Formula & Space group & Method & Energy above competing phases [meV/atom] \\
\hline
Ni2KP2 & I4/mmm & DFT-PBE & -25 \\